{"formula": "Hf3NbN4", "sg": "P-6m2", "xc": "MACE-MPA-0 (machine-learned potential)", "lowest zone-centre optic mode frequency (negative when imaginary) [1/cm]": 89.34}
{"formula": "PbS2", "sg": "Fd-3m, cubic", "xc": "optPBE-vdW", "lowest zone-centre optic mode frequency (negative when imaginary) [1/cm]": 26.74}